r2SCAN gives FeScZn [Imma] an average volume per atom of 15.7 Å³ per atom.